Relaxed structures from a DFT study of CoCp(CO)2 adsorbed on hydroxylated bixbyite In2O3(111), with 3.4 bridging OH per nm²

They can include metastable forms and reference structures, such as a clean host or a free molecule. Learned potentials proposed many of the starting structures, and made any amorphous part.

A slab (C7CoH17In48O80), relaxed in r2SCAN+rVV10 with the first 49 atoms held:
153
Lattice="14.3236 0 0 -7.1618 12.4046 0 0 0 32" pbc="T T F"
H 4.276 0.312 5.001
H 11.913 3.546 5
H 5.291 8.563 5
H 0.086 6.326 5.257
H -1.729 9.163 5.256
H 1.632 9.319 5.257
O 4.125 0.157 5.938
O 12.12 3.493 5.937
O 5.232 8.755 5.94
O -0.043 6.332 6.211
O 1.694 9.202 6.211
O -1.659 9.272 6.21
O 3.449 5.996 6.622
O -3.696 6.417 6.621
O 0.241 12.394 6.621
O 8.838 3.029 6.812
O 5.363 3.233 6.812
O 7.277 6.14 6.812
O 10.528 0.131 6.859
O 2.008 3.218 6.858
O 8.942 9.053 6.859
In -1.904 5.331 7.169
In 3.492 8.091 7.17
In -1.595 11.385 7.169
In 3.666 1.933 7.328
In 7.031 1.986 7.265
In 10.812 2.209 7.328
In 9.084 5.096 7.264
In 5.364 5.319 7.264
In 7 8.26 7.328
In -0.003 8.269 7.389
In 1.7 5.216 7.525
In -3.497 8.32 7.525
In 1.79 11.269 7.525
In 0.347 2.245 7.673
In -5.394 10.978 7.673
In 5.04 11.583 7.672
O 1.87 0.644 7.817
O 12.826 1.298 7.816
O 6.782 10.46 7.818
O -0.257 4.351 8.133
O 3.517 10.007 8.134
O -3.268 10.448 8.133
O 5.279 0.783 8.196
O 11.002 4.181 8.196
O 5.197 7.437 8.195
O -1.653 7.294 8.305
O 1.667 7.327 8.305
O -0.021 10.185 8.306
O 7.307 2.268 9.319
O 5.46 4.965 9.338
O 8.716 5.237 9.33
O 10.546 1.832 9.514
O 3.481 2.352 9.522
O 7.456 8.22 9.548
O 1.948 4.882 9.685
O -3.904 8.284 9.716
O 1.948 11.636 9.686
O 0.286 2.017 9.841
O 5.251 11.652 9.841
O -5.551 11.129 9.851
In 6.877 10.198 10.145
In 2.056 0.869 10.159
In 5.408 1.295 10.203
In 12.533 1.346 10.159
In 10.486 4.016 10.181
In 5.574 7.081 10.208
In 0 4.132 10.298
In 3.558 10.341 10.303
In 8.744 1.191 10.436
In 7.168 4.152 10.365
In 1.788 6.924 10.446
In -3.551 10.333 10.354
In 3.824 4.225 10.46
In 8.911 7.006 10.52
In -2.049 7.419 10.474
In 0.237 10.484 10.475
O -0.294 6.241 10.748
O 1.876 9.025 10.766
O 5.178 9.049 10.931
O -1.603 9.529 10.872
O -3.275 12.393 10.937
O -1.942 3.384 10.951
O 6.884 0.066 11.095
O 10.828 5.897 11.078
O 3.772 6.436 11.129
O 5.606 3.057 11.376
O 8.883 3.317 11.361
O 7.04 6.072 11.393
O 12.632 0.936 12.301
O 1.64 1.007 12.293
O 7.143 10.522 12.278
O 9.132 0.84 12.44
O 0.275 3.939 12.462
O 3.333 4.091 12.462
O -3.877 10.198 12.536
O 3.587 10.669 12.487
O 9.129 7.484 12.611
O 1.481 6.973 12.783
O -1.917 7.527 12.761
O 0.383 10.222 12.838
In -0.348 6.003 12.914
In 2.101 9.085 12.929
In -1.676 3.013 13.108
In 5.325 9.427 13.088
In -3.684 12.363 13.101
In -0.013 0.031 13.204
In 10.664 6.114 13.203
In -1.752 9.629 13.18
In 7.321 0.024 13.291
In 3.499 6.061 13.322
In 8.948 2.906 13.428
In 8.671 9.386 13.392
In 10.823 0.173 13.465
In 1.897 2.947 13.453
In 5.233 3.167 13.45
In 7.285 6.287 13.477
O -1.773 11.709 13.669
O -1.954 4.988 13.834
O 8.933 4.986 13.846
O 3.763 8.146 13.774
O 7.044 2.123 13.895
O 5.471 5.242 13.894
O 3.661 1.864 14.038
O 10.884 2.261 14.039
O 6.886 8.314 13.962
O 0.007 1.969 14.394
O -5.555 11.476 14.352
O 5.447 11.465 14.39
O 2.144 4.811 14.692
H 0.526 7.842 14.769
O 1.923 12 14.763
H -0.128 1.958 15.348
O -4.528 8.872 15.27
H 5.509 11.332 15.343
H -5.412 11.498 15.305
O -3.479 6.955 15.373
C -3.422 8.359 15.49
H 9.039 0.087 15.59
H 2.377 4.747 15.623
H -2.6 6.587 15.556
C 0.073 8.223 15.674
H 0.763 10.343 15.761
Co -1.828 9.133 15.979
C -2.639 10.628 16.102
C 0.23 9.52 16.22
O -3.242 11.586 16.309
H -0.944 6.405 16.47
C -0.706 7.455 16.586
C -0.438 9.538 17.483
C -1.015 8.264 17.716
H -0.518 10.394 18.135
H -1.587 7.964 18.579

A slab (C7CoH17In48O80), relaxed in r2SCAN+rVV10 with the first 49 atoms held:
153
Lattice="14.3236 0 0 -7.1618 12.4046 0 0 0 32" pbc="T T F"
H 4.276 0.312 5.001
H 11.913 3.546 5
H 5.291 8.563 5
H 0.086 6.326 5.257
H -1.729 9.163 5.256
H 1.632 9.319 5.257
O 4.125 0.157 5.938
O 12.12 3.493 5.937
O 5.232 8.755 5.94
O -0.043 6.332 6.211
O 1.694 9.202 6.211
O -1.659 9.272 6.21
O 3.449 5.996 6.622
O -3.696 6.417 6.621
O 0.241 12.394 6.621
O 8.838 3.029 6.812
O 5.363 3.233 6.812
O 7.277 6.14 6.812
O 10.528 0.131 6.859
O 2.008 3.218 6.858
O 8.942 9.053 6.859
In -1.904 5.331 7.169
In 3.492 8.091 7.17
In -1.595 11.385 7.169
In 3.666 1.933 7.328
In 7.031 1.986 7.265
In 10.812 2.209 7.328
In 9.084 5.096 7.264
In 5.364 5.319 7.264
In 7 8.26 7.328
In -0.003 8.269 7.389
In 1.7 5.216 7.525
In -3.497 8.32 7.525
In 1.79 11.269 7.525
In 0.347 2.245 7.673
In -5.394 10.978 7.673
In 5.04 11.583 7.672
O 1.87 0.644 7.817
O 12.826 1.298 7.816
O 6.782 10.46 7.818
O -0.257 4.351 8.133
O 3.517 10.007 8.134
O -3.268 10.448 8.133
O 5.279 0.783 8.196
O 11.002 4.181 8.196
O 5.197 7.437 8.195
O -1.653 7.294 8.305
O 1.667 7.327 8.305
O -0.021 10.185 8.306
O 7.315 2.236 9.334
O 5.436 4.949 9.339
O 8.73 5.228 9.343
O 10.561 1.851 9.547
O 3.488 2.344 9.552
O 7.435 8.197 9.553
O 1.943 4.888 9.714
O -3.91 8.287 9.714
O 1.953 11.657 9.688
O 0.292 2.022 9.862
O -5.561 11.13 9.879
O 5.274 11.637 9.866
In 2.055 0.871 10.171
In 5.422 1.288 10.207
In 12.545 1.34 10.177
In 10.514 4.057 10.213
In 5.544 7.07 10.2
In 6.892 10.174 10.156
In 0.002 4.137 10.316
In 7.165 4.12 10.328
In -3.551 10.347 10.294
In 3.558 10.345 10.287
In 1.776 6.942 10.434
In -2.056 7.394 10.444
In 0.267 10.503 10.443
In 8.77 1.201 10.47
In 3.816 4.213 10.483
In 8.904 7.002 10.482
O -0.294 6.262 10.806
O 1.884 9.029 10.793
O -1.586 9.513 10.784
O 5.185 9.047 10.948
O -1.929 3.39 10.984
O -3.252 12.386 10.954
O 6.88 0.059 11.158
O 10.815 5.962 11.181
O 3.749 6.435 11.157
O 5.623 3.048 11.409
O 8.888 3.349 11.386
O 6.956 5.993 11.38
O 1.666 0.944 12.341
O 12.679 0.898 12.335
O 7.208 10.33 12.425
O 9.137 0.863 12.488
O 0.304 3.946 12.509
O 3.413 4.092 12.535
O -3.815 10.207 12.489
O 3.56 10.702 12.466
O 8.899 7.475 12.552
O 0.377 10.241 12.818
O 1.48 7.012 12.889
O -1.883 7.634 12.896
In -1.71 9.707 12.949
In -0.351 6.037 12.968
In 2.093 9.112 12.968
In 5.28 9.514 13.05
In -1.654 3.031 13.134
In -3.63 12.364 13.11
In -7.14 12.366 13.244
In 3.445 6.089 13.313
In 7.335 0.021 13.352
In 9.023 2.898 13.437
In 7.392 6.087 13.38
In -3.631 6.331 13.357
In 10.849 0.176 13.495
In 1.911 2.927 13.49
In 5.235 3.146 13.476
In 8.884 9.341 13.465
O -1.976 5.035 13.814
O 3.823 8.177 13.77
O -1.769 11.625 13.817
O 9.064 4.983 13.938
O 7.074 2.16 13.965
O 3.683 1.838 14.078
O 10.938 2.242 14.079
O 5.505 5.325 14.134
O 6.724 7.997 14.28
O 0.052 1.912 14.433
O -5.475 11.359 14.448
O 5.472 11.384 14.406
O 1.945 11.899 14.715
O 2.322 4.73 14.755
O -4.328 8.017 14.803
H 5.561 11.078 15.32
H -0.104 1.913 15.384
H -5.434 11.46 15.406
H 1.802 5.046 15.5
C 6.182 7.871 15.496
H -3.776 8.341 15.521
H 1.901 12.014 15.669
H 6.992 3.44 15.828
Co 5.685 6.053 16.037
H 8.525 5.613 16.152
O 6.002 8.833 16.211
C 4.067 6.658 16.265
C 6.798 4.248 16.525
O 3.072 7.085 16.637
C 7.595 5.425 16.671
H 4.861 3.647 17.432
C 5.668 4.359 17.355
C 6.967 6.253 17.645
H 7.304 7.223 17.972
C 5.769 5.612 18.052
H 5.059 6 18.767

A slab (C7CoH17In48O80), relaxed in r2SCAN+rVV10 with the first 49 atoms held:
153
Lattice="14.3236 0 0 -7.1618 12.4046 0 0 0 32" pbc="T T F"
H 4.276 0.312 5.001
H 11.913 3.546 5
H 5.291 8.563 5
H 0.086 6.326 5.257
H -1.729 9.163 5.256
H 1.632 9.319 5.257
O 4.125 0.157 5.938
O 12.12 3.493 5.937
O 5.232 8.755 5.94
O -0.043 6.332 6.211
O 1.694 9.202 6.211
O -1.659 9.272 6.21
O 3.449 5.996 6.622
O -3.696 6.417 6.621
O 0.241 12.394 6.621
O 8.838 3.029 6.812
O 5.363 3.233 6.812
O 7.277 6.14 6.812
O 10.528 0.131 6.859
O 2.008 3.218 6.858
O 8.942 9.053 6.859
In -1.904 5.331 7.169
In 3.492 8.091 7.17
In -1.595 11.385 7.169
In 3.666 1.933 7.328
In 7.031 1.986 7.265
In 10.812 2.209 7.328
In 9.084 5.096 7.264
In 5.364 5.319 7.264
In 7 8.26 7.328
In -0.003 8.269 7.389
In 1.7 5.216 7.525
In -3.497 8.32 7.525
In 1.79 11.269 7.525
In 0.347 2.245 7.673
In -5.394 10.978 7.673
In 5.04 11.583 7.672
O 1.87 0.644 7.817
O 12.826 1.298 7.816
O 6.782 10.46 7.818
O -0.257 4.351 8.133
O 3.517 10.007 8.134
O -3.268 10.448 8.133
O 5.279 0.783 8.196
O 11.002 4.181 8.196
O 5.197 7.437 8.195
O -1.653 7.294 8.305
O 1.667 7.327 8.305
O -0.021 10.185 8.306
O 7.313 2.244 9.329
O 5.445 4.944 9.329
O 8.718 5.209 9.328
O 10.55 1.844 9.525
O 3.481 2.341 9.526
O 7.447 8.215 9.523
O 1.94 4.883 9.691
O -3.906 8.278 9.689
O 1.96 11.647 9.69
O 0.289 2.022 9.845
O -5.558 11.138 9.848
O 5.262 11.647 9.846
In 2.054 0.874 10.167
In 5.413 1.28 10.207
In 12.535 1.346 10.168
In 10.501 4.048 10.207
In 5.558 7.071 10.206
In 6.885 10.183 10.166
In -0.001 4.139 10.314
In -3.58 10.329 10.311
In 3.576 10.338 10.315
In 7.158 4.133 10.364
In 8.761 1.2 10.464
In 3.815 4.215 10.465
In 1.784 6.927 10.457
In 8.9 6.986 10.46
In -2.059 7.39 10.454
In 0.272 10.489 10.451
O -0.296 6.254 10.777
O 1.892 9.028 10.775
O -1.597 9.527 10.768
O -1.935 3.386 10.947
O 5.19 9.036 10.949
O -3.267 12.379 10.95
O 6.873 0.045 11.134
O 10.841 5.932 11.132
O 3.76 6.42 11.135
O 5.601 3.037 11.377
O 8.885 3.331 11.38
O 6.991 6.032 11.373
O 12.644 0.939 12.308
O 1.647 0.995 12.304
O 7.18 10.479 12.303
O 9.134 0.846 12.466
O 0.266 3.952 12.486
O 3.329 4.063 12.469
O 9.021 7.485 12.461
O -3.863 10.178 12.489
O 3.609 10.666 12.493
O 1.486 6.987 12.803
O -1.87 7.628 12.822
O 0.373 10.211 12.807
In -1.752 9.694 12.941
In -0.347 6.031 12.958
In 2.114 9.091 12.954
In -1.692 3.053 13.111
In 5.363 9.417 13.117
In -3.692 12.337 13.104
In 14.322 -0.001 13.207
In 7.335 0.006 13.323
In 3.495 6.051 13.331
In 10.65 6.349 13.323
In 5.23 3.162 13.447
In 7.277 6.285 13.445
In 10.842 0.176 13.471
In 1.888 2.933 13.476
In 8.962 2.953 13.453
In 8.746 9.3 13.454
O -2.01 5.056 13.772
O 3.786 8.14 13.775
O -1.788 11.617 13.787
O 7.05 2.116 13.905
O 8.956 5.053 13.899
O 5.468 5.231 13.893
O 10.89 2.269 14.042
O 6.913 8.296 14.041
O 3.681 1.827 14.056
O -5.484 11.413 14.346
O 0.014 1.948 14.386
O 5.475 11.458 14.401
O 2.162 4.794 14.683
O 1.929 11.902 14.7
O -4.15 8.116 14.752
H -0.1 1.972 15.343
H -5.355 11.574 15.3
H 5.589 11.353 15.354
H 2.307 4.735 15.631
H -4.506 7.82 15.596
H 1.879 12.064 15.646
H 4.918 0.027 16.003
H -3.423 10.019 15.999
O 1.867 2.475 16.826
C -3.307 10.68 16.848
C -2.678 11.938 16.862
C 2.134 1.381 17.067
O 6.89 11.425 17.39
C -6.313 11.697 17.448
Co -4.664 12.161 17.475
C 4.404 0.053 18.207
C -3.805 10.432 18.172
H 4.785 1.011 18.525
H -4.363 9.561 18.478
C -3.423 11.514 19.022
H -3.642 11.61 20.073

A slab (C7CoH17In48O80), relaxed in r2SCAN+rVV10 with the first 49 atoms held:
153
Lattice="14.3236 0 0 -7.1618 12.4046 0 0 0 32" pbc="T T F"
H 4.276 0.312 5.001
H 11.913 3.546 5
H 5.291 8.563 5
H 0.086 6.326 5.257
H -1.729 9.163 5.256
H 1.632 9.319 5.257
O 4.125 0.157 5.938
O 12.12 3.493 5.937
O 5.232 8.755 5.94
O -0.043 6.332 6.211
O 1.694 9.202 6.211
O -1.659 9.272 6.21
O 3.449 5.996 6.622
O -3.696 6.417 6.621
O 0.241 12.394 6.621
O 8.838 3.029 6.812
O 5.363 3.233 6.812
O 7.277 6.14 6.812
O 10.528 0.131 6.859
O 2.008 3.218 6.858
O 8.942 9.053 6.859
In -1.904 5.331 7.169
In 3.492 8.091 7.17
In -1.595 11.385 7.169
In 3.666 1.933 7.328
In 7.031 1.986 7.265
In 10.812 2.209 7.328
In 9.084 5.096 7.264
In 5.364 5.319 7.264
In 7 8.26 7.328
In -0.003 8.269 7.389
In 1.7 5.216 7.525
In -3.497 8.32 7.525
In 1.79 11.269 7.525
In 0.347 2.245 7.673
In -5.394 10.978 7.673
In 5.04 11.583 7.672
O 1.87 0.644 7.817
O 12.826 1.298 7.816
O 6.782 10.46 7.818
O -0.257 4.351 8.133
O 3.517 10.007 8.134
O -3.268 10.448 8.133
O 5.279 0.783 8.196
O 11.002 4.181 8.196
O 5.197 7.437 8.195
O -1.653 7.294 8.305
O 1.667 7.327 8.305
O -0.021 10.185 8.306
O 7.314 2.244 9.328
O 5.448 4.945 9.328
O 8.721 5.211 9.329
O 10.55 1.844 9.525
O 3.479 2.342 9.525
O 7.447 8.215 9.525
O 1.943 4.884 9.687
O -3.908 8.279 9.691
O 1.959 11.645 9.691
O 0.29 2.022 9.847
O -5.559 11.138 9.847
O 5.261 11.646 9.845
In 2.057 0.872 10.171
In 5.414 1.28 10.207
In 12.535 1.345 10.164
In 10.503 4.05 10.206
In 5.561 7.071 10.207
In 6.886 10.183 10.169
In 0.002 4.142 10.308
In -3.583 10.333 10.315
In 3.575 10.335 10.313
In 7.159 4.133 10.364
In 8.76 1.197 10.463
In 3.818 4.216 10.462
In 1.789 6.928 10.454
In 8.9 6.987 10.464
In -2.06 7.394 10.453
In 0.267 10.487 10.456
O -0.294 6.259 10.768
O 1.89 9.027 10.775
O -1.606 9.53 10.777
O -1.933 3.388 10.949
O 5.191 9.036 10.948
O -3.264 12.382 10.95
O 6.878 0.047 11.134
O 10.846 5.929 11.138
O 3.763 6.423 11.133
O 5.601 3.039 11.376
O 8.887 3.329 11.374
O 6.995 6.031 11.376
O 12.635 0.936 12.303
O 1.649 0.975 12.309
O 7.18 10.48 12.308
O 9.134 0.848 12.469
O 0.273 3.969 12.475
O 3.326 4.069 12.462
O 9.023 7.486 12.465
O -3.882 10.198 12.495
O 3.608 10.662 12.49
O 1.49 6.981 12.807
O -1.866 7.621 12.813
O 0.368 10.204 12.81
In -0.348 6.037 12.944
In 2.111 9.089 12.954
In -1.77 9.689 12.956
In -1.676 3.045 13.101
In 5.362 9.412 13.114
In -3.68 12.342 13.117
In 14.317 0 13.211
In 7.327 0.004 13.327
In 3.495 6.049 13.33
In 10.65 6.347 13.327
In 8.957 2.949 13.443
In 5.23 3.161 13.449
In 7.281 6.284 13.45
In 10.841 0.17 13.462
In 1.887 2.935 13.466
In 8.747 9.298 13.468
O -1.997 5.051 13.797
O 3.784 8.139 13.775
O -1.785 11.613 13.777
O 7.051 2.118 13.892
O 8.963 5.045 13.896
O 5.469 5.231 13.892
O 3.673 1.838 14.039
O 6.911 8.295 14.041
O 10.893 2.272 14.05
O 0.013 1.964 14.354
O -5.511 11.406 14.403
O 5.466 11.462 14.396
O 2.173 4.783 14.712
O -4.115 8.119 14.706
O 1.93 11.91 14.699
H -0.139 2.034 15.316
H 5.599 11.368 15.347
H -5.504 11.515 15.36
H 2.477 4.654 15.616
H -4.272 7.965 15.642
H 1.865 12.019 15.651
H -1.558 4.631 15.978
H 11.26 2.474 16.192
C -1.72 4.078 16.895
C 11.793 2.936 17.017
O 6.915 12.06 17.145
C -0.384 0.787 17.346
O 2.225 3.056 17.421
C 1.104 2.809 17.492
Co -0.575 2.464 17.608
C -1.155 4.343 18.189
C 11.841 2.502 18.392
H -0.465 5.142 18.418
H 11.333 1.638 18.793
C -1.663 3.393 19.123
H -1.43 3.341 20.174
